Computed values

HSE06 gives BiCd2AsTe6 (space group P31m, No. 157) a calculated E_gap of 0.00 eV.